Compound & Space group & Functional & Remark & Energy of mixing from Ga2PAs and Al2PAs in the P21/m structure [meV/atom] \\
\hline
Ga3AlP2As2 & P-1, no. 2 & HSEsol & doubtful: it includes the strain energy of another functional's geometry & -4.780 \\